Within HSE06 hybrid DFT, an H interstitial near the HfO2/GaN(0001) interface (1.1 Å into the amorphous HfO2 from interface 1, the Ga face, (0001), of GaN against HfO2, bonded to 1 O at charge +1, bonded to 1 Ga + 1 Hf at charge -1) (remark: one site in one model; shallow levels aren't counted) is found to have a charge state stable throughout the band gap of GaN of 1 e. Within HSE06 hybrid DFT, Mg on Ga's site with added H near the interface of Al2O3 on GaN(0001) (0.6 Å into the GaN from interface 1, the Ga face, (0001), of GaN against Al2O3) (remark: one site in one model; shallow levels aren't counted) is found to have a charge state stable throughout the band gap of GaN of 0.00 e. a V_N–O complex near the Si3N4/polar GaN interface (in the GaN, 6.0 Å away from interface 2 with Si3N4, nitrogen face (000-1)) was studied in HSE06 hybrid DFT (remark: one site in one model; shallow levels aren't counted), where its charge state stable throughout the band gap of GaN equals 1 e.